Calculated properties

Within HSEsol, Mg₂Sn₄Te₂SSe₃ in Cm, #8 (remark: doubtful: the k-points may have missed a band edge, or a crossing of bands) is found to have a calculated band gap of 0.23 eV. SrMgPdGe₂ in F222, #22 was studied in HISS, where its calculated band gap equals 0.00 eV. NiPdAg₄ in Pmmm, #47 (constrained to the PtPdAg₄ lattice) was studied in r2SCAN, where its calculated band gap equals 0.00 eV. Within evGW0@PBEsol, Na₂YBiO₄ in P2/m, #10 (under 5 GPa) is found to have a calculated band gap of 3.53 eV.